Within PBEsol, Au₃Zn (No. 221) is found to have a lowest optical phonon at the zone centre (negative if imaginary) of 69.68 cm⁻¹.

Within MACE-MPA-0 (machine-learned potential), PbSi7C8 (P3m1) is found to have a lowest optical phonon at the zone centre (negative if imaginary) of 57.99 cm⁻¹.